1. Zr<sub>2</sub>TiIr<sub>2</sub>In<sub>3</sub> [Amm2], (0 1 0)-oriented surface, thickness t = 6.4 Å: HISS work function 4.14 eV
2. WPt<sub>2</sub> [Cmcm], (0 0 1)-oriented surface, thickness t = 4.5 Å: r2SCAN+SOC work function 5.19 eV
3. Zr4CN3 [P4/mmm], (110) surface, 11.5 Å film: HSEsol work function 2.40 eV
4. Mg<sub>3</sub>RuRh<sub>2</sub>Sn<sub>3</sub> [P-62m], (10-10)-oriented surface, thickness t = 6.5 Å: HSE work function 4.22 eV